Computed values

Crystal  Method  Valence band offset E_v(GeO2) − E_v(SrCuAs) [eV]  Conduction band offset E_c(GeO2) − E_c(SrCuAs) [eV]
P42/mnm GeO2(100) on P63/mmc SrCuAs(10-10)  r2SCAN+rVV10 with HSE06 band edges  -4.54  -1.31